When a nearest-neighbor V_Zn–Hᵢ pair in zincite (zinc oxide) (charge 0, spin 1/2, about C1 symmetry, nucleus: Zn with 4 O at 1.94 to 2.00 Å, 2.0 Å from the atom with the most spin, the higher in isotropic coupling's size of 2 such) is calculated with HSE, the eQV_zz/h (⁶⁷Zn) is 17.4 MHz, the EFG asymmetry parameter η is 0.29, the Voronoi atomic spin population ρ is 0.006 electrons, the integrated s spin density inside the atomic PAW sphere is -0.005 electrons, the site-projected net spin of p character (PAW sphere) is -0.006 electrons and the d-projected spin magnetization within the atom's PAW sphere is 0.017 electrons.